{"compound": "AlCaF₆In", "space_group": "No. 149", "system": "neutral interstitial H, 27-atom simulation cell", "method": "AM05", "theoretical widest band gap in the vicinity of the Fermi level [eV]": 2.272, "theoretical highest occupied to lowest unoccupied eigenvalue gap [eV]": 0.957}
{"compound": "Cu₅NiPt₂ (11-20)", "space_group": "No. 160", "system": "film thickness 3.9 Å", "method": "r2SCAN", "electronic DOS in a window of about ±0.2 eV centered on the Fermi energy [states/eV per atom]": 0.471, "spin polarization around the Fermi energy [%]": -25.44, "highest spin moment of any atom [Bohr magnetons]": 1.014}